{"compound": "amorphous HfO2 surface bearing 6.7 OH groups per nm²", "system": "tris(methylcyclopentadienyl)yttrium adsorbed, simulation cell cross-section 1.19 nm²", "method": "r2SCAN+rVV10", "remark": "crowded by its periodic images; one patch of a glass that a learned potential made", "shortest yttrium–oxygen distance, from the molecule to the surface [Å]": 2.32, "maximum Y-C bond strain in the molecule on adsorption [%]": 6, "net QTAIM (Bader) charge of the adsorbed species [e]": -0.01}